Computed values

Task: estimate the HSE06 on r2SCAN+rVV10 geometries result for an unsupported 2-cation-layer (111) slab cleaved from ferroelectric o-HfO₂ (Pca21) (after in-plane cell relaxation, using pre-relaxation areas, no surface passivation, c as polar axis, P+ and P− faces as cut) (remark: not checked against measurements).
Answer: energy of the crystal that it was cut from relative to the bulk monoclinic (P21/c) phase 72.4 meV per cation